Calculated properties

Compound & Case & Method & Remark & Hf 4f CLS vs. mean BE inside a-HfO2 [eV] \\
\hline
HfO2 on (001)-oriented Ge & Hf atom (bonded to 8 O at 2.10 to 2.38 Å; 5.0 Å into the amorphous HfO2 from the interface) in a stack & HSE06 ΔSCF & atoms' shifts narrowly missed their lab check; one small model of the interface; the frozen core made Hf's shifts 21% too large in test molecules & 0.35 \\